{"compound": "tetragonal Rh8Ge", "space_group": "I4/mmm", "system": "-3% (110) biaxial strain", "method": "r2SCAN", "volume per atom [Å³ per atom]": 13.5}